Computed values

| formula | case | theory | remark | adsorption energy relative to that on the clean surface (positive = destabilized) [eV] |
|---|---|---|---|---|
| I* on Ru(0001) at an acac* precoverage of 2.5 nm⁻² | 1.59 nm² cell, acac: acetylacetonate | r²SCAN+rVV10//rev-vdW-DF2 | the same calculation in rev-vdW-DF2 missed its lab check on clean surfaces; the clean surface's cell may differ in width | 0.33 |